Simulation summary

Compound; System; Method; Shortest O–Al bond length [Å]; Maximum O–Al bond length [Å]; r(O_surf–Ti_ads) [Å]
pristine α-Al₂O₃(0001); "surface O atom (bonded to 3 Al, and to Ti of the adsorbate; 0.1 Å below the adsorbate-free surface's top heavy atom; one of 3 alike) beside intact adsorbed Ti(OMe)4, surface coverage 0.73 nm⁻²"; r2SCAN+rVV10; 1.78; 1.97; 2.21